Computed values

compound & symmetry & system & method & DOS within ~0.4 eV of EF [states/eV per atom] \\
\hline
La₂Pt₄Al₃Si & C222 & Pt-site Cu (Cu_{Pt}) (site 3 of 3), 1 in 12 & DFT (PBEsol) & 0.575 \\
Y2Sc2BBr5 & C2/m & - & r2SCAN meta-GGA & 0.387 \\
MoPt₂Si₃ & Pmc2₁ & neutral Pt-on-Si antisite (Pt_{Si}) (next to 2 Mo, 4 Pt and 2 Si), 24-atom cell & r²SCAN+SOC & 0.345 \\
La₂Pt₃InSi₄ & P-4m2 & neutral Pt-on-Si antisite (Pt_{Si}) (site 2 of 3), 30-atom cell & r2SCAN meta-GGA & 0.316 \\
ordered Ta₀.₅Nb₀.₅Mo₃ & P4/mmm & Nb-site W (W_{Nb}), 1 in 4 & r2SCAN meta-GGA & 0.467 \\
ordered Mg₂In₂.₅Ga₀.₅ & P-1 & - & rev-vdW-DF2 & 0.391 \\
Ca₂PdAl₃ & R-3m & neutral Al-on-Ca antisite (Al_{Ca}), 24-atom cell & r2SCAN meta-GGA & 0.438 \\
LaPt₄Ag & F-43m & Pt-site Ni (Ni_{Pt}), 1 in 16 & DFT (PBEsol) & 0.603 \\